Simulation summary

With r²SCAN, we obtain for H at an O vacancy near the interface of SiO₂ with Si-strained Si₀.₇₅Ge₀.₂₅(001) (5.6 angstroms inside the SiO₂ (amorphous) from interface 1) (remark: one site in one model; the same calculation in HSE06 missed its lab check) a defect transition level (+1/0) above EV of Si₀.₇₅Ge₀.₂₅ of 0.18 eV.

With r²SCAN, we obtain for an O vacancy with added 2 H near the interface of HfO2/SiO2 on Si0.75Ge0.25(001) strained to Si (1.3 Å into the amorphous SiO2 from interface 1, the upper (001) face of Si0.75Ge0.25 against SiO2) (remark: one site in one model; one charge is only metastable; the same calculation in HSE06 missed its lab check) a defect transition level (+2/0) above EV of Si₀.₇₅Ge₀.₂₅ of -1.35 eV.